## H/Si(100)-(2×1) with one H at each end of every dimer, reaction Si-H* + TaCl5 → Si-Cl* + TaHCl4 (ligand's swap with surface hydrogen), A_cell = 1.18 nm²
transition-state theory on HSE06-D3(BJ)//r2SCAN+rVV10 results
remark: not checked against measurements
log10 of the gas-surface reaction rate per available site (s⁻¹) at a reactant partial pressure of 1 Torr and 200 °C: -0.8
log10 of the gas-surface reaction rate per available site (s⁻¹) at a reactant partial pressure of 1 Torr and 300 °C: -0.6
log10 of the gas-surface reaction rate per available site (s⁻¹) at a reactant partial pressure of 1 Torr and 400 °C: -0.4
common logarithm of the rate coefficient in s⁻¹ for reaction from the adsorbed state at T = 100 °C: -1.5
common logarithm of the rate coefficient in s⁻¹ for reaction from the adsorbed state at T = 200 °C: 1.4
common logarithm of the rate coefficient in s⁻¹ for reaction from the adsorbed state at T = 300 °C: 3.3

## α-quartz SiO2(0001) with 9.7 geminal silanols per nm², reaction O-H* + WF6 → O-WF5* + HF (first ligand exchange), 1.44 nm² cell
transition-state theory on HSE06-D3(BJ)//r2SCAN+rVV10 with a ωB97M-V cluster correction results
remark: r2SCAN+rVV10 missed its lab check on barriers; a lower path may exist
log10 of the gas-surface reaction rate per available site (s⁻¹) at a reactant partial pressure of 1 Torr and 100 °C: -7.1
log10 of the gas-surface reaction rate per available site (s⁻¹) at a reactant partial pressure of 1 Torr and 200 °C: -5.5
log10 of the gas-surface reaction rate per available site (s⁻¹) at a reactant partial pressure of 1 Torr and 300 °C: -4.5
log10 of the gas-surface reaction rate per available site (s⁻¹) at a reactant partial pressure of 1 Torr and 400 °C: -3.7
common logarithm of the rate coefficient in s⁻¹ for reaction from the adsorbed state at T = 100 °C: -0.1
common logarithm of the rate coefficient in s⁻¹ for reaction from the adsorbed state at T = 200 °C: 2.2